First-principles data

cubic scandium oxide in Ia-3, #206, Ru interstitial by r2SCAN with HSE06 band edges (remark: further charges may be stable) -> (4+/3+) CTL above the VBM 0.65 eV
La3CuSiSe7 in P6_3, #173, mobile electrons by HSE06 + spin-orbit coupling -> S at carrier concentration 1e+21 cm⁻³ and T = 600 K -32 uV/K
AuSnSe in Pnma, #62, 197Au Mössbauer spectrum by r2SCAN+rVV10 -> Au quadrupole splitting 1.65 mm/s, zz component of the Au electric-field-gradient tensor in its principal axis system 15.4 ×10²¹ V/m², Au-site field-gradient asymmetry parameter 0.24
Ir2Cu2Zn5 in P-1, #2, 193Ir Mössbauer spectrum by DFT-r2SCAN -> Ir quadrupole splitting -1.31 mm/s, zz component of the Ir electric-field-gradient tensor in its principal axis system -7.43 ×10²¹ V/m², Ir-site field-gradient asymmetry parameter 0.95